Simulation summary

| compound | symmetry | system | method | result |
|---|---|---|---|---|
| rhombohedral In₃Al₄P₃As₄ | R3m | P = 4.5 GPa | PBEsol | electron band mass 0.35 m_0 |
| TmNiB4 | Pbam | - | PBE | enthalpy of formation -0.56 eV per atom |
| hexagonal cerium yttrium cobalt boride CeYCo₆B₄ | P6/mmm | +3% (0001) biaxial strain | r2SCAN | cell volume per atom 11.1 Å^3/atom |
| trigonal NbSi₅C₆ | P3m1 | - | PBEsol | a 3.116 Å; c-axis length 15.65 Å; mass per unit volume 3.854 g/cm^3; mean nearest-neighbour (NN) spacing 1.908 Å; minimum first-shell coordination distance d_min of Si 1.891 Å; longest Si–neighbour distance in the first coordination sphere 1.920 Å |